ErBi contact on Si(001) by r2SCAN with HSE06 band edges (remark: this method failed its lab check; 4f levels left out) -> electron barrier 0.39 eV, hole barrier 0.73 eV
Hf2Si contact on Si(111), with Cl segregated at the interface by r2SCAN with HSE06 band edges (remark: this method failed its lab check) -> electron barrier 0.53 eV, hole barrier 0.59 eV